Computed values

| formula | system | theory | remark | ²⁹Si isotropic hyperfine coupling constant [MHz] | anisotropic ²⁹Si hyperfine constant b (A∥ = a + 2b) [MHz] |
|---|---|---|---|---|---|
| 4H-SiC | As–Ti defect pair (As_Si–Ti_Si), 4H polytype, charge 0, spin 1/2, on the hexagonal site of Si and the quasi-cubic site of Si, about Cs symmetry, nucleus: Si with 4 C at 1.85 to 1.91 Å, 2.96 Å from the atom with the most spin, mean of 2 alike | HSE06 hybrid DFT | the isotropic part lacks core polarization | -10.7 | -0.65 |